{"compound": "Ga₂PdCaSi", "space_group": "Cmcm", "method": "r2SCAN", "hyperbolic spectral bandwidth Δ(ħω) [eV]": 0.00, "mean interband ε″ (800–2500 nm)": 31}
{"compound": "Sc3PtAl3Si2", "space_group": "P-62m", "method": "r2SCAN", "color coordinate L*": 78, "a* coordinate in CIELAB color space": -4, "colour coordinate b*": 3, "C* value in CIELAB color space": 5}
{"compound": "Pt₃MgSi", "space_group": "Cm", "method": "r2SCAN", "mean net atomic charge of Mg from Bader analysis [e]": 1.65, "mean net atomic charge of Pt from Bader analysis [e]": -1.12, "mean net atomic charge of Si from Bader analysis [e]": 1.70}
{"compound": "ScCuBaTeS₂", "space_group": "Cmcm", "method": "r²SCAN+rVV10", "cell volume per atom [Å³/atom]": 24.9}